Simulation summary

| crystal | system | theory | remark | result |
|---|---|---|---|---|
| wurtzite GaN with Mg on 37.5% of the cation sites and W on 12.5% of the cation sites | stress-free, one quasi-random Ga24Mg18W6N48 cell, lowest unconstrained path found for polarization reversal in 48 formula units | DFT (LDA) | not checked against measurements | switching barrier 60.8 meV per formula unit |
| Hf0.75Zr0.25O2:Si (Pca2₁, Si on 3.12% of cation sites) | 0 GPa, one Hf23Zr8SiO64 quasirandom supercell, spatially uniform +P to −P switching, cross-plane oxygen motion through Pbcm | r2SCAN+rVV10 | not checked against measurements | switching barrier 170.1 meV per formula unit; energy of the reversed state relative to the start, with the dopants left in place -1.2 meV per formula unit; spontaneous polarization (half the charge switched along c) 73.2 μC/cm² |
| (Mg, Zr)-codoped w-AlN with Mg on 8.33% and Zr on 8.33% of cation sites | (0001)-oriented film at 0% epitaxial strain, biaxial, one Al40Mg4Zr4N48 special quasirandom structure, uniform switching through the hexagonal layered (h-BN-type) phase | DFT-r2SCAN | not checked against measurements | switching barrier 328.9 meV per formula unit; energy of the reversed state relative to the start, with the dopants left in place 3.5 meV per formula unit; spontaneous polarization (half the charge switched along c) 123.7 μC/cm² |
| (Zn, Si)-codoped w-AlN with Zn on 16.7% and Si on 16.7% of cation sites | (0001)-oriented film at -1% epitaxial strain, biaxial, one Al32Zn8Si8N48 special quasirandom structure, uniform switching through the hexagonal layered (h-BN-type) phase | DFT (LDA) | not checked against measurements | switching barrier 553.8 meV per formula unit; energy of the reversed state relative to the start, with the dopants left in place 0.3 meV per formula unit; spontaneous polarization (half the charge switched along c) 144.6 μC/cm² |
| Pca2₁ Hf0.5Zr0.5O2 with 6.25% Ca on cation sites, compensated by vacancies on 3.12% of O sites | (111) epitaxial film, +2% biaxial strain, alloy modeled by one Hf15Zr15Ca2O62 SQS, polarization reversal of 32 formula units along the lowest path found without constraints | r2SCAN+rVV10 | not checked against measurements | switching barrier 28.0 meV per formula unit |
| Pca2₁ HfO2 with 12.5% Sc on cation sites, compensated by vacancies on 3.12% of O sites | (001) layer under equibiaxial strain of +2%, one Hf28Sc4O62 special quasi-random cell, domain-wall-free switching through Pbcm with oxygen displaced across the cation layers | r2SCAN+rVV10 | not checked against measurements; includes an atom's hop to another site | switching barrier 164.0 meV per formula unit; energy of the reversed state relative to the start, with the dopants left in place 12.9 meV per formula unit; spontaneous polarization (half the charge switched along c) 69.4 μC/cm² |
| (Sr, Ti)-codoped w-GaN with Sr on 4.17% and Ti on 4.17% of cation sites | zero stress, one Ga44Sr2Ti2N48 SQS supercell, coherent switching path through the planar layered-hexagonal structure | DFT-r2SCAN | not checked against measurements | switching barrier 447.2 meV per formula unit; energy of the reversed state relative to the start, with the dopants left in place 4.0 meV per formula unit; spontaneous polarization (half the charge switched along c) 130.2 μC/cm² |
| Pca2₁ ZrO2 with 6.25% Ba on cation sites, compensated by vacancies on 3.12% of O sites | (001) layer under equibiaxial strain of -2%, one Zr30Ba2O62 special quasi-random cell, domain-wall-free switching through Pbcm with oxygen displaced across the cation layers | DFT-PBEsol | not checked against measurements | switching barrier 104.8 meV per formula unit; energy of the reversed state relative to the start, with the dopants left in place 0.1 meV per formula unit; spontaneous polarization (half the charge switched along c) 57.9 μC/cm² |
| Pca2₁ HfO2 with La on 6.25% and Ta on 6.25% of the cation sites | (001) layer under equibiaxial strain of -2%, one Hf28La2Ta2O64 special quasi-random cell, domain-wall-free switching through Pbcm with oxygen displaced across the cation layers | DFT-PBEsol | not checked against measurements | switching barrier 135.3 meV per formula unit; energy of the reversed state relative to the start, with the dopants left in place 0.2 meV per formula unit; spontaneous polarization (half the charge switched along c) 68.0 μC/cm² |
| Pca2₁ Hf0.5Zr0.5O2 with Sc on 3.12% and P on 3.12% of the cation sites | σ = 0, one Hf15Zr15ScPO64 SQS supercell, coherent polarization reversal with polar/spacer layer exchange | DFT-r2SCAN | not checked against measurements; the band's highest image may be no saddle | switching barrier 64.9 meV per formula unit |
| Y,Cl-codoped polar orthorhombic ZrO2 (Pca2₁) with Y on 6.25% of cation sites and Cl on 3.12% of anion sites | zero external stress, single Zr30Y2O62Cl2 SQS cell, concerted ferroelectric switching via tetragonal geometry | DFT-r2SCAN | not checked against measurements | switching barrier 65.0 meV per formula unit; energy of the reversed state relative to the start, with the dopants left in place 3.5 meV per formula unit; spontaneous polarization (half the charge switched along c) 49.1 μC/cm² |
| wurtzite-type Zn0.67Mg0.33O containing Ce at 2.08% of cation sites and charge-balancing cation vacancies at 2.08% of cation sites | zero stress, one Zn30Mg16CeO48 SQS supercell, coherent switching path through the planar layered-hexagonal structure | HSE06 on r2SCAN+rVV10 geometries | not checked against measurements; probably an upper bound | switching barrier 75.8 meV per formula unit |
| wurtzite AlN with Mg on 8.33% of the cation sites and Ti on 8.33% of the cation sites | (0001) film at -1% biaxial strain, one quasi-random Al40Mg4Ti4N48 cell, lowest unconstrained path found for polarization reversal in 48 formula units | r2SCAN+rVV10 | not checked against measurements | switching barrier 83.5 meV per formula unit |
| Pca2₁ Hf0.5Zr0.5O2 with La on 6.25% and W on 3.12% of the cation sites | zero external stress, single Zr15Hf14La2WO64 SQS cell, lowest-lying free (unconstrained) switching path found, 32-f.u. cell | DFT (LDA) | not checked against measurements | switching barrier 24.5 meV per formula unit |
| wurtzite ZnO with Li on 16.7% of the cation sites and Sc on 16.7% of the cation sites | stress-free, one quasi-random Zn32Li8Sc8O48 cell, uniform polarization reversal through the layered hexagonal structure | DFT-PBEsol | not checked against measurements | switching barrier 30.6 meV per formula unit; energy of the reversed state relative to the start, with the dopants left in place 3.1 meV per formula unit; spontaneous polarization (half the charge switched along c) 68.6 μC/cm² |
| polar orthorhombic (Pca21) ZrO2 | (101)-oriented layer strained biaxially by -3%, whole-crystal polarization flip by way of the tetragonal polymorph | DFT-PBEsol | not checked against measurements | switching barrier 26.7 meV per formula unit; spontaneous polarization (half the charge switched along c) 61.2 μC/cm² |
| Pca2₁ Hf0.5Zr0.5O2 with Ca on 3.12% and Ta on 6.25% of the cation sites | σ = 0, one Zr15Hf14Ta2CaO64 SQS supercell, coherent polarization reversal with polar/spacer layer exchange | DFT-PBEsol | not checked against measurements; another path to the same state is lower | switching barrier 92.2 meV per formula unit |
| Pca2₁ ZrO2 with Si on 3.12% and Ce on 3.12% of the cation sites | 0 GPa, one Zr30SiCeO64 quasirandom supercell, spatially uniform +P to −P switching, cross-plane oxygen motion through Pbcm | DFT-r2SCAN | not checked against measurements | switching barrier 148.6 meV per formula unit; energy of the reversed state relative to the start, with the dopants left in place -0.1 meV per formula unit; spontaneous polarization (half the charge switched along c) 75.4 μC/cm² |
| Pca2₁ ZrO2 with 6.25% In on cation sites, compensated by vacancies on 1.56% of O sites | (001) layer under equibiaxial strain of -2%, one Zr30In2O63 special quasi-random cell, domain-wall-free switching through Pbcm with oxygen displaced across the cation layers | r2SCAN+rVV10 | not checked against measurements | switching barrier 132.2 meV per formula unit; energy of the reversed state relative to the start, with the dopants left in place 10.0 meV per formula unit; spontaneous polarization (half the charge switched along c) 65.9 μC/cm² |
| Pca2₁ Hf0.5Zr0.5O2 with 6.25% Mg on cation sites, compensated by vacancies on 3.12% of O sites | (001) film, 0% biaxial strain, Hf15Zr15Mg2O62 SQS cell, homogeneous polarization switching via the tetragonal phase | DFT-PBEsol | not checked against measurements; the tetragonal structure is distorted | switching barrier 35.6 meV per formula unit; energy of the reversed state relative to the start, with the dopants left in place 5.6 meV per formula unit; spontaneous polarization (half the charge switched along c) 46.3 μC/cm² |
| (Li, Si)-codoped w-AlN with Li on 8.33% and Si on 16.7% of cation sites | zero stress, one Al36Si8Li4N48 SQS supercell, coherent switching path through the planar layered-hexagonal structure | DFT-r2SCAN | not checked against measurements | switching barrier 268.7 meV per formula unit; energy of the reversed state relative to the start, with the dopants left in place -2.9 meV per formula unit; spontaneous polarization (half the charge switched along c) 139.3 μC/cm² |
| Pca2₁ ZrO2 with Si on 3.12% and Sn on 3.12% of the cation sites | zero external stress, single Zr30SiSnO64 SQS cell, concerted ferroelectric switching via tetragonal geometry | DFT-PBEsol | not checked against measurements | switching barrier 12.7 meV per formula unit; energy of the reversed state relative to the start, with the dopants left in place 8.4 meV per formula unit; spontaneous polarization (half the charge switched along c) 43.7 μC/cm² |
| Pca2₁ HfO2 with Ba on 6.25% and W on 6.25% of the cation sites | zero external stress, single Hf28Ba2W2O64 SQS cell, concerted ferroelectric switching via tetragonal geometry | HSE06 on r2SCAN+rVV10 geometries | not checked against measurements | switching barrier 15.5 meV per formula unit |
| w-GaN:Lu with Lu at 33.3% of cation sites | (0001)-oriented film at 0% epitaxial strain, biaxial, one Ga32Lu16N48 special quasirandom structure, uniform switching through the hexagonal layered (h-BN-type) phase | r2SCAN+rVV10 | not checked against measurements | switching barrier 342.3 meV per formula unit; energy of the reversed state relative to the start, with the dopants left in place 1.5 meV per formula unit; spontaneous polarization (half the charge switched along c) 111.5 μC/cm² |
| (Ca, Hf)-codoped w-GaN with Ca on 16.7% and Hf on 16.7% of cation sites | (0001) epitaxial film, +2% biaxial strain, alloy modeled by one Ga32Ca8Hf8N48 SQS, polarization reversal of 48 formula units along the lowest path found without constraints | DFT-r2SCAN | not checked against measurements | switching barrier 58.7 meV per formula unit |
| (Li, Si)-codoped w-GaN with Li on 2.08% and Si on 4.17% of cation sites | zero external stress, single Ga45Si2LiN48 SQS cell, lowest-lying free (unconstrained) switching path found, 48-f.u. cell | HSE06 on r2SCAN+rVV10 geometries | not checked against measurements | switching barrier 106.6 meV per formula unit |
| Pca2₁ Hf0.5Zr0.5O2 with Sc on 6.25% and W on 3.12% of the cation sites | zero external stress, single Zr15Hf14Sc2WO64 SQS cell, lowest-lying free (unconstrained) switching path found, 32-f.u. cell | DFT (LDA) | not checked against measurements | switching barrier 42.7 meV per formula unit |
| polar orthorhombic (Pca21) HfO2 with Mg on 3.12% of the cation sites and W on 3.12% of the cation sites | stress-free, one quasi-random Hf30MgWO64 cell, uniform polarization reversal with oxygen crossing the cation planes, through Pbcm | DFT (LDA) | not checked against measurements | switching barrier 159.8 meV per formula unit; energy of the reversed state relative to the start, with the dopants left in place -0.6 meV per formula unit; spontaneous polarization (half the charge switched along c) 68.2 μC/cm² |
| Pca2₁ Hf0.5Zr0.5O2 with 3.12% Sr on cation sites, compensated by vacancies on 1.56% of O sites | (001) layer under equibiaxial strain of -2%, one Zr16Hf15SrO63 special quasi-random cell, domain-wall-free switching through Pbcm with oxygen displaced across the cation layers | HSE06 on r2SCAN+rVV10 geometries | not checked against measurements | switching barrier 151.0 meV per formula unit |
| w-Zn0.67Mg0.33O:Be with Be at 4.17% of cation sites | zero stress, one Zn30Mg16Be2O48 SQS supercell, coherent switching path through the planar layered-hexagonal structure | HSE06 on r2SCAN+rVV10 geometries | not checked against measurements | switching barrier 79.6 meV per formula unit |
| Pca2₁ ZrO2 with Zn on 6.25% and W on 6.25% of the cation sites | 0 GPa, one Zr28Zn2W2O64 quasirandom supercell, spatially uniform +P to −P switching, cross-plane oxygen motion through Pbcm | DFT-PBEsol | not checked against measurements | switching barrier 118.5 meV per formula unit; energy of the reversed state relative to the start, with the dopants left in place 2.6 meV per formula unit; spontaneous polarization (half the charge switched along c) 68.7 μC/cm² |
| polar orthorhombic (Pca21) HfO2 with Y on 6.25% of the cation sites and compensating vacancies on 1.56% of the O sites | (001) film at -2% biaxial strain, one quasi-random Hf30Y2O63 cell, uniform polarization reversal with the polar and spacer layers swapping roles | DFT (LDA) | not checked against measurements | switching barrier 59.7 meV per formula unit; energy of the reversed state relative to the start, with the dopants left in place 24.0 meV per formula unit; spontaneous polarization (half the charge switched along c) 56.0 μC/cm² |